DFT results

r2SCAN+rVV10 gives ZnBe3Te4 (space group P-43m) a calculated density of 5.24 g cm⁻³, a formation energy ΔEcp relative to the most competing phases of 16 meV per atom and an energy of cohesion of 3.37 eV per atom.
r2SCAN gives Zn3Ta2O8 (space group C2/c) a calculated density of 7.16 g cm⁻³, a formation energy ΔEcp relative to the most competing phases of -1 meV per atom and an energy of cohesion of 5.75 eV per atom.
r2SCAN predicts that PrAl2Si2 (space group P-3m1) has a calculated density of 3.92 g cm⁻³, a formation energy ΔEcp relative to the most competing phases of 6 meV per atom and a DOS at EF of 0.34 per eV per atom.
r2SCAN+U predicts that ZnMnTeO6 (space group P42nm) has a calculated density of 6.09 g cm⁻³ and a formation energy ΔEcp relative to the most competing phases of 10 meV per atom.
r2SCAN+rVV10 predicts that AgCd2InS4 (space group Pmn21) has a calculated density of 4.85 g cm⁻³, a formation energy ΔEcp relative to the most competing phases of 4 meV per atom and an energy of cohesion of 3.27 eV per atom.
r2SCAN+rVV10 gives SrAu2SiSe4 (space group C2221) a calculated density of 6.80 g cm⁻³, a formation energy ΔEcp relative to the most competing phases of 37 meV per atom and an energy of cohesion of 3.94 eV per atom.
r2SCAN gives C15 HfNi2 (space group Fd-3m) a calculated density of 12.21 g cm⁻³, a formation energy ΔEcp relative to the most competing phases of 45 meV per atom, an energy of cohesion of 5.70 eV per atom and a DOS at EF of 0.57 per eV per atom.
r2SCAN gives Nb2Ru6B (space group Fm-3m) a calculated density of 10.81 g cm⁻³, a formation energy ΔEcp relative to the most competing phases of 6 meV per atom, an energy of cohesion of 6.64 eV per atom and a DOS at EF of 0.67 per eV per atom.
r2SCAN+rVV10 predicts that In2SnSe4 (space group C2/m) has a calculated density of 5.85 g cm⁻³, a formation energy ΔEcp relative to the most competing phases of 38 meV per atom and an energy of cohesion of 3.38 eV per atom.
r2SCAN gives Gd2Ge2O7 (space group P1) a calculated density of 6.63 g cm⁻³, a formation energy ΔEcp relative to the most competing phases of 8 meV per atom and an energy of cohesion of 6.02 eV per atom. In experiments on Gd2Ge2O7 (phase not stated), the density is 6.7 g/cm³.
r2SCAN+rVV10 predicts that SrC4O4 (space group I4/mcm) has a calculated density of 3.02 g cm⁻³, a formation energy ΔEcp relative to the most competing phases of 336 meV per atom and an energy of cohesion of 6.20 eV per atom.
r2SCAN+rVV10 gives LiRhTe2 (space group P-3m1) a calculated density of 7.08 g cm⁻³, a formation energy ΔEcp relative to the most competing phases of 34 meV per atom, an energy of cohesion of 3.80 eV per atom and a DOS at EF of 0.23 per eV per atom.
r2SCAN+rVV10 gives InGe2Te3 (space group Immm) a calculated density of 6.49 g cm⁻³, a formation energy ΔEcp relative to the most competing phases of 92 meV per atom, an energy of cohesion of 3.16 eV per atom and a DOS at EF of 0.38 per eV per atom.
r2SCAN predicts that Li2ZnSiTe4 (space group I-42m) has a calculated density of 4.44 g cm⁻³, a formation energy ΔEcp relative to the most competing phases of 27 meV per atom and an energy of cohesion of 2.91 eV per atom.
r2SCAN predicts that HfMnSi (space group Pnma) has a calculated density of 9.26 g cm⁻³, a formation energy ΔEcp relative to the most competing phases of -89 meV per atom, an energy of cohesion of 5.50 eV per atom and a DOS at EF of 0.24 per eV per atom.
r2SCAN gives Ti3Zn3O (space group Fd-3m) a calculated density of 6.38 g cm⁻³, a formation energy ΔEcp relative to the most competing phases of -14 meV per atom, an energy of cohesion of 4.08 eV per atom and a DOS at EF of 0.63 per eV per atom.
r2SCAN predicts that Ti2TaC3 (space group P-3m1) has a calculated density of 8.25 g cm⁻³, a formation energy ΔEcp relative to the most competing phases of 20 meV per atom, an energy of cohesion of 7.62 eV per atom and a DOS at EF of 0.23 per eV per atom.
r2SCAN+U gives K3Ni2O4 (space group Cmcm) a calculated density of 3.45 g cm⁻³ and a formation energy ΔEcp relative to the most competing phases of -11 meV per atom.
r2SCAN gives GdZnSn (space group P63/mmc) a calculated density of 7.99 g cm⁻³, a formation energy ΔEcp relative to the most competing phases of -68 meV per atom and an energy of cohesion of 3.56 eV per atom.
r2SCAN+rVV10 predicts that Na2PtTe2 (space group Cmc21) has a calculated density of 6.16 g cm⁻³, a formation energy ΔEcp relative to the most competing phases of 24 meV per atom and an energy of cohesion of 3.46 eV per atom.
r2SCAN predicts that Cs2Mg3SnP4 (space group Cm) has a calculated density of 3.44 g cm⁻³, a formation energy ΔEcp relative to the most competing phases of 22 meV per atom and an energy of cohesion of 2.99 eV per atom.
r2SCAN gives ZrGeSb (space group P4/nmm) a calculated density of 7.46 g cm⁻³, a formation energy ΔEcp relative to the most competing phases of 3 meV per atom, an energy of cohesion of 4.68 eV per atom and a DOS at EF of 0.32 per eV per atom.
r2SCAN gives CaAuIn2 (space group Cmcm) a calculated density of 8.20 g cm⁻³, a formation energy ΔEcp relative to the most competing phases of -20 meV per atom, an energy of cohesion of 3.21 eV per atom and a DOS at EF of 0.27 per eV per atom.
r2SCAN gives Y3Pd6Zn2 (space group Im-3m) a calculated density of 8.23 g cm⁻³, a formation energy ΔEcp relative to the most competing phases of 49 meV per atom, an energy of cohesion of 4.43 eV per atom and a DOS at EF of 0.41 per eV per atom.